Computed values

* NaC₂O₂ (P2₁/c, monoclinic), at 300 kelvin: r2SCAN meta-GGA heat capacity weighted anharmonic linewidth percent of frequency 4.4
* Sr4LaO(BO3)3 (Cm), at 300 K: r2SCAN meta-GGA heat capacity weighted anharmonic linewidth percent of frequency 4.7
* RbZn(HSeO₃)₂Br (P2/c, monoclinic), at 300 kelvin: r2SCAN meta-GGA heat capacity weighted anharmonic linewidth percent of frequency 3.6
* YCu₃(OH)₆Cl₃ (P3̄m1, trigonal), at 300 kelvin: r2SCAN meta-GGA heat capacity weighted anharmonic linewidth percent of frequency 3.4
* moskvinite-(Y) (KNa₂YSi₆O₁₅), at 300 kelvin: r2SCAN meta-GGA heat capacity weighted anharmonic linewidth percent of frequency 2.3
* CuZn(OH)3Cl (P21/m), at 300 K: r²SCAN+rVV10 heat capacity weighted anharmonic linewidth percent of frequency 3.0
* Sr₅(PO₄)₃Cl (P6₃/m, hexagonal), at 300 kelvin: r2SCAN meta-GGA heat capacity weighted anharmonic linewidth percent of frequency 4.3
* Sr₂BN₂I (P2₁/m, monoclinic), at 600 kelvin: r2SCAN meta-GGA heat capacity weighted anharmonic linewidth percent of frequency 3.9
* LiNd2HO3 (Immm), at 300 K: r2SCAN meta-GGA heat capacity weighted anharmonic linewidth percent of frequency 6.2
* Cs₂LiNd(BO₃)₂ (Pbcm, orthorhombic), at 300 kelvin: r2SCAN meta-GGA heat capacity weighted anharmonic linewidth percent of frequency 3.5